Simulation summary

With r²SCAN + spin-orbit coupling, we obtain for free holes in AsKLi<sub>2</sub> (Pmmn, no. 59) a Seebeck coefficient at 600 K (doping 1e+18 per cm³) of 604 μV/K, a Seebeck coefficient at 600 K (doping 1e+19 per cm³) of 406 μV/K, a Seebeck coefficient at 600 K (doping 1e+20 per cm³) of 211 μV/K and a Seebeck coefficient at 600 K (doping 1e+21 per cm³) of 57 μV/K.
With r²SCAN + spin-orbit coupling, we obtain for negative charge carriers (e⁻) in O<sub>4</sub>Sr<sub>3</sub>Zn (Cmmm, no. 65) a Seebeck coefficient at 600 K (doping 1e+18 per cm³) of -447 μV/K, a Seebeck coefficient at 600 K (doping 1e+19 per cm³) of -253 μV/K and a Seebeck coefficient at 600 K (doping 1e+20 per cm³) of -94 μV/K.
With r²SCAN + spin-orbit coupling, we obtain for negative charge carriers (e⁻) in AlCuSe<sub>4</sub>Zn<sub>2</sub> (I-42m, no. 121) a Seebeck coefficient at 600 K (doping 1e+18 per cm³) of -335 μV/K, a Seebeck coefficient at 600 K (doping 1e+19 per cm³) of -155 μV/K and a Seebeck coefficient at 600 K (doping 1e+20 per cm³) of -48 μV/K.
Calculations on negative charge carriers (e⁻) in O<sub>9</sub>S<sub>2</sub>Zn<sub>3</sub> (P2<sub>1</sub>/m, no. 11) with HSE06 + spin-orbit coupling yield a Seebeck coefficient at 600 K (doping 1e+18 per cm³) of -483 μV/K, a Seebeck coefficient at 600 K (doping 1e+19 per cm³) of -288 μV/K and a Seebeck coefficient at 600 K (doping 1e+20 per cm³) of -116 μV/K.